Calculated properties

r²SCAN+rVV10 gives vacancy-compensated, anion-doped Pca2₁ ZrO2 with N on 3.12% of anion sites and 1.56% of O sites empty (clamping: polar-phase (111) plane at 0% biaxial strain, orientation: lowest in energy for this phase, cell: Zr32O61N2) an effective coordination number of Zr of 6.7, an average bond distance of Zr to its bonded neighbors of 2.147 Å, an effective coordination number of O of 3.4, an average bond distance of O to its bonded neighbors of 2.146 Å, an effective coordination number of N of 3.8 and an average bond distance of N to its bonded neighbors of 2.138 Å.

r²SCAN+rVV10 gives perovskite SrZrO3 with 1 Zr substituting for Sr and 1 Sr vacancy per 8 formula units (lowest-energy configuration found, zero stress, space group Pmm2) (remark: not checked against measurements) an effective coordination number of Zr of 5.8, a largest deviation of Zr from its ideal lattice site of 0.58 Å and a largest deviation of O from its ideal lattice site of 0.76 Å.